First-principles data

At the HSE06-D3(BJ)//r²SCAN+rVV10 level, the etch step *Ti + *OH + HBr(g) → *Ti-Br + H2O(g) (HBr turning OH into H2O; once the site has reacted with 1 HBr) on clean (101) face of anatase-phase TiO₂ (supercell cross-section 1.16 nm²) (remark: not checked against measurements) shows an adsorption energy before reaction (negative if bound) of -0.80 eV, a reaction energy (from the separated reactants to the separated products) of -0.11 eV, a reaction energy (from the separated reactants to the adsorbed products, before desorption) of -0.82 eV and a desorption energy of the gaseous product of 0.71 eV.
At the transition-state theory on HSE06-D3(BJ)//r²SCAN+rVV10 with a CCSD(T) cluster correction level, the etch step (*O)2(*S)SiF + HCl(g) → (*O)2SiClF + *SH (HCl breaking the Si-S back bond; S in place of one of the site's O neighbours) on hydroxylated (101) face of α-cristobalite (SiO₂) bearing 4.9 Q³ silanols per nm² (supercell cross-section 1.63 nm²) (remark: r2SCAN+rVV10 missed its lab check on barriers) shows a log10 of the rate of crossing the barrier in s⁻¹ (from the gas at 1 Torr, per free site, 25 °C) of -18.4, a log10 of the rate of crossing the barrier in s⁻¹ (from the gas at 1 Torr, per free site, 250 °C) of -9.3, a log10 of the rate of crossing the barrier in s⁻¹ (from the gas at 1 Torr, per free site, 600 °C) of -4.4, a log10 of the rate constant of crossing the barrier in s⁻¹ (from the adsorbed state, 25 °C) of -13.5, a log10 of the rate constant of crossing the barrier in s⁻¹ (from the adsorbed state, 250 °C) of -2.7 and a log10 of the rate constant of crossing the barrier in s⁻¹ (from the adsorbed state, 600 °C) of 3.1.
At the scalar-relativistic r²SCAN level, a neutral Os atom interacting with a second neutral Os atom in vacuum (lowest-energy state found, with respect to the isolated atoms) (remark: not checked against measurements) shows an interaction energy (1 Å apart) of 291.0 eV.
According to HSE06, Lu_{Hf} in monoclinic HfO₂ (P2₁/c, No. 14) (total magnetic moment 1 μB for q = 0 and 0 μB for q = -1) (remark: the same atoms are lower as another defect) has a mass-weighted displacement ΔQ between the charge states (0/-1) of 3.12 amu^½ Å and a largest displacement of an atom between the charge states (0/-1) of 0.16 Å.
According to r²SCAN+rVV10 + transition-state theory with a kT/h prefactor, ordinary Zr–O bond in the vicinity of the interface of amorphous ZrO₂ on amorphous SiO₂ (2.1 Å into the amorphous ZrO2 from interface 1, total charge 0, reaction: Zr-O + H2 → Zr-H + H-O) (remark: one path at one site in one model; not checked against measurements) has a log10 of the zero-point-corrected forward rate per second (at 125 °C) of -16.5, a log10 of the zero-point-corrected forward rate per second (at 400 °C) of -4.2, a log10 of the zero-point-corrected reverse rate per second (at 125 °C) of 10.3 and a log10 of the zero-point-corrected reverse rate per second (at 400 °C) of 11.6.
According to PBEsol, Pt on Cu's site at the 1/2⟨110⟩ edge dislocation in Cu (Fm-3m) (Burgers vector 1/2⟨110⟩, line along ⟨112⟩, glide plane (111), one defect per 8.7 Å of line) (remark: the same calculation in r2SCAN missed its lab check) has a binding energy to the dislocation (positive if they attract) of 0.15 eV.
At the ωB97M(2)//ωB97M-V level, the gas-phase reaction MoBr4 + H2 → MoHBr3 + HBr (remark: not checked against measurements; oxidative addition wasn't searched) shows an activation enthalpy at 298 K (one step, from separated reactants) of 125.5 kJ/mol.
According to DD-PBE0, F on O's site in amorphous In-Ga-Zn oxide (In:Ga:Zn = 2:3:1) (mean over sites) (remark: a learned potential made the glass; not checked against measurements; some of its traps are shallow in r2SCAN, and may ionise in a larger cell) has a transition level below conduction band (+1/-1) of -0.24 eV.